First-principles data

- W native oxide, modeled as a-WO3 with 4.1 OH/nm², reaction [C2H3O2]* + Ru(tmm)(CO)3 → [C2H3O2]Ru(tmm)(CO)2* + CO (Ru(tmm)(CO)3 = tricarbonyl(trimethylenemethane)ruthenium) at a full inhibitor layer of acetic acid (bound by AcOH + OH* → C2H3O2* + H2O; 3.4 per nm²), less one molecule per cell,, 1.46 nm² surface unit cell: optB88-vdW//r2SCAN+rVV10 (remark: not checked against measurements; an unconfirmed saddle; one patch of a glass that a learned potential made) transition-state level, with the zero of energy at the separated reactants 1.07 eV, activation energy Ea referenced to the adsorbed state 2.02 eV